1. MnFe7 (Fm-3m): r²SCAN (remark: doubtful: two programs disagree under PBEsol) density of states within about 0.2 eV of the Fermi energy 0.739 states/eV per atom, spin polarization around the Fermi energy -62.95 %
2. ReGe (P2₁3): HSEsol density of states within about 0.2 eV of the Fermi energy 0.495 states/eV per atom
3. TiRhAl₂ (P6̄m2), in the TiAgAl₂ lattice: BEEF-vdW density of states within about 0.2 eV of the Fermi energy 0.934 states/eV per atom, avg. Fermi velocity vF 2.808 10⁵ m/s
4. ZrCu₂Zn (Fm3̄m): WC density of states within about 0.2 eV of the Fermi energy 0.345 states/eV per atom, avg. Fermi velocity vF 5.535 10⁵ m/s
5. WC-type MoN: r2SCAN+rVV10 density of states within about 0.2 eV of the Fermi energy 0.528 states/eV per atom, avg. Fermi velocity vF 6.526 10⁵ m/s
6. TiPtAl₂ (P4/mmm), in the TiCuAl₂ lattice: rSCAN density of states within about 0.2 eV of the Fermi energy 0.460 states/eV per atom, avg. Fermi velocity vF 5.150 10⁵ m/s
7. In₂CuAu (Amm2): HISS (remark: doubtful: it relaxed to a cell whose proportions differ from the given one's by over 8%) density of states within about 0.2 eV of the Fermi energy 0.297 states/eV per atom, avg. Fermi velocity vF 10.77 10⁵ m/s
8. Pd₂LiCd₅ (Cmmm): HSE (remark: doubtful: it relaxed to a cell whose proportions differ from the given one's by over 8%) density of states within about 0.2 eV of the Fermi energy 0.257 states/eV per atom
9. BiCuO4 (Cmmm), -1% biaxial strain in the (001) plane: r²SCAN density of states within about 0.2 eV of the Fermi energy 0.382 states/eV per atom, total energy per atom referenced to zero strain 1.776 meV atom⁻¹, mean in-plane stress σ∥ (positive = tensile) -2.524 GPa
10. hexagonal Sc3In (P63/mmc): PBEsol+SOC density of states within about 0.2 eV of the Fermi energy 1.947 states/eV per atom
11. LaYAgAl (P4mm): GGA-PBEsol density of states within about 0.2 eV of the Fermi energy 0.743 states/eV per atom, avg. Fermi velocity vF 3.074 10⁵ m/s, shear modulus (VRH average) 26.99 GPa, modulus of elasticity (Hill average) 70.64 GPa, elastic stiffness coefficient c11 80.44 GPa, elastic stiffness coefficient c12 44.02 GPa
12. NbW4Mo (C2/m), +3% uniaxial strain along [010], other dimensions held: vdW-DF2 density of states within about 0.2 eV of the Fermi energy 0.447 states/eV per atom, total energy per atom referenced to zero strain 17.14 meV atom⁻¹, uniaxial stress (tension positive) 10.48 GPa
13. NbGeAs (I4mm): GGA-PBEsol density of states within about 0.2 eV of the Fermi energy 0.459 states/eV per atom, avg. Fermi velocity vF 6.132 10⁵ m/s
14. Pt₅SnSi (P4/mmm): r²SCAN density of states within about 0.2 eV of the Fermi energy 0.145 states/eV per atom
15. SrLaAg₂As₂ (P3̄m1): optPBE-vdW density of states within about 0.2 eV of the Fermi energy 0.425 states/eV per atom
16. AlZn₃ (R3̄m), +1.5% (0001) biaxial strain: LDA density of states within about 0.2 eV of the Fermi energy 0.286 states/eV per atom, avg. Fermi velocity vF 14.02 10⁵ m/s
17. HfRh2Ga (I4/mmm): mBEEF density of states within about 0.2 eV of the Fermi energy 0.240 states/eV per atom, avg. Fermi velocity vF 7.534 10⁵ m/s
18. CoMo3 (Immm), +1% uniaxial strain along [001]: HSE density of states within about 0.2 eV of the Fermi energy 0.523 states/eV per atom, spin polarization around the Fermi energy 0.86 %, maximum atom-resolved spin moment 2.135 μ_B
19. Lu2Pd2Si (Immm): GGA-PBEsol (remark: doubtful) density of states within about 0.2 eV of the Fermi energy 0.631 states/eV per atom
20. CsCl-type CoSi (Pm3̄m), uniaxial strain ε = +1% along [001]: GGA-PBEsol density of states within about 0.2 eV of the Fermi energy 0.877 states/eV per atom, avg. Fermi velocity vF 2.655 10⁵ m/s, spin polarization around the Fermi energy -50.81 %, maximum atom-resolved spin moment 0.464 μ_B, total energy per atom referenced to zero strain -0.711 meV atom⁻¹, uniaxial stress (tension positive) -1.244 GPa
21. As₂O₂Te (I4/mmm): HSE density of states within about 0.2 eV of the Fermi energy 0.101 states/eV per atom
22. La₂AgGa₃ (Cm): r²SCAN density of states within about 0.2 eV of the Fermi energy 0.398 states/eV per atom, ħω_p (directional average) 2.219 eV, bulk resistivity × MFP, directional mean 43.11 10⁻¹⁶ Ω m²
23. VTa₃CN₃ (P3m1): BLYP density of states within about 0.2 eV of the Fermi energy 0.417 states/eV per atom
24. WMo (Fd-3m): LDA (remark: doubtful) density of states within about 0.2 eV of the Fermi energy 0.552 states/eV per atom, avg. Fermi velocity vF 4.744 10⁵ m/s